Computed values

compound  space group  case  method  result  experiment
A15 Nb3Ir(211) surface  -  -  r2SCAN+rVV10  surface formation energy 3.13 J m-2  -
ScCuGe  P-62m, no. 189  -  DFT-r2SCAN  mass density 6.23 g/cm^3; energy relative to competing phases -62 meV per atom; atomization energy per atom 4.64 eV/atom; total DOS at the Fermi energy 0.15 per eV per atom  -
LuAg2(110) surface  I4/mmm, no. 139  -  DFT-r2SCAN  vacuum work function 3.91 eV  -
Mg17Al11Sn  Cm  -  DFT-r2SCAN  bulk modulus K 53 GPa  -
Mg4PdGa(101) surface  I422, no. 97  -  DFT-r2SCAN  surface formation energy 0.94 J m-2  -
orthorhombic calcium titanium trioxide  Pnma, no. 62  Sc_Ti defect  r2SCAN, against HSE06's band edges  donor transition level below the conduction band minimum 3.33 eV; acceptor charge transition level referenced to the VBM 0.59 eV; deepest defect energy level (above the VBM or below the CBM, whichever is closer) 0.59 eV  -
PdPt6Sb(110) surface  Fm-3m, no. 225  -  DFT-r2SCAN  surface formation energy 1.55 J m-2  -
In8Cr(PF6)7F6  P1, no. 1  -  DFT-r2SCAN  theoretical energy gap 1.19 eV  -
AlGeP  Imm2, no. 44  -  r2SCAN+rVV10  E_f -0.36 eV/atom  -
burnt lime  -  -  RPA on RPBE's orbitals, for r2SCAN's lowest face  γ_RPA 0.84 J m-2  -
Y3CuSiS7  P6_3, no. 173  -  HSEsol  mean atomic volume 19.4 Å3/atom  -
wollastonite-type calcium metagermanate  -  -  DFT-r2SCAN  E_f -2.52 eV/atom  formation enthalpy -1285.3 kJ/mol (triclinic, 298 K)
magnesium orthotellurate  R-3, no. 148  -  r2SCAN+rVV10  mass density 4.53 g/cm^3; energy relative to competing phases -47 meV per atom; atomization energy per atom 4.90 eV/atom  density 4.47 g/cm³ (rhombohedral Mg3TeO6 type, X-ray density)
YAgTe2  P-42_1m, no. 113  -  DFT-r2SCAN  ΔE for the lowest-energy site swap of two unlike atoms 1.00 eV  -
C1b MnNiSb(100) surface  -  -  DFT-r2SCAN  surface formation energy 1.47 J m-2  -
Pt3Tl2  P63/mmc  (0001) surface, sites: 1  RPA, on RPBE's structures  RPA adsorption energy of CO -1.55 eV  -